Computed values

| Crystal | Case | Functional | ⁶⁹Ga quadrupole coupling constant [MHz] | Atomic spin population (Voronoi partitioning) [electrons] |
|---|---|---|---|---|
| wurtzite GaN | Li(Ga)-Fe(Ga) pair, charge -2, spin 5/2, about Cs symmetry, nucleus: Ga with 4 N at 1.88 to 1.98 Å, 3.15 Å from the atom with the most spin, mean of 2 alike | DD-PBE0 on HSE06 geometries | -23.8 | 0.007 |
| beta-Ga₂O₃ | Zn(Ga)-Ca(Ga) pair, charge -1, spin 1/2, on the Ga site with 4 O at a mean 1.84 Å and the Ga site with 6 O at a mean 2.00 Å, about C1 symmetry, nucleus: Ga with 4 O at 1.83 to 1.87 Å, 3.38 Å from the atom with the most spin | PBEsol on HSE06 geometries | -17.5 | -0.001 |